First-principles data

r²SCAN+rVV10 gives the reaction HfCp(NMe2)3 → C11H22HfN3* + H* (by C-H scission; HfCp(NMe2)3 = (cyclopentadienyl)tris(dimethylamido)hafnium) at a full inhibitor layer of (dimethylamino)trimethylsilane (bound by SiMe3(NMe2) → SiC5H14N* + ½ H2; 1.9 per nm²) on bare Ru(0001) (1.57 nm² cell) (remark: an unconfirmed saddle; the inhibitors move aside, over an unknown barrier) a Bader charge of the reacting Ru atom at the transition state of 0.04 e, a Bader charge of the reacting C atom at the transition state of 0.25 e and a Bader charge of the reacting H atom at the transition state of -0.05 e.